Calculated properties

[RPBE//rev-vdW-DF2] atomic Al adsorbed on Al-terminated Al3Ti(110) (remark: the same calculation in rev-vdW-DF2 missed its lab check): formation energy relative to Al(s) = 0.03 eV
[DFT (r2SCAN)] interstitial F in amorphous In-Zn-O with an In/Zn atomic ratio of 5/1, mean over sites, Fermi level at the conduction band minimum, against ½F2 (remark: a learned potential made the glass; not checked against measurements): defect formation energy E^f[X^q] for q = -1 = -2.83 eV